{"formula": "Cs4H4TeSSe2", "sg": "Cm", "xc": "GGA-PBEsol", "remark": "doubtful: the cell and its end members may not have kept one structure", "formation energy referenced to the P1 phases of Cs2H2SSe and Cs2H2TeSe [meV per atom]": 0.969}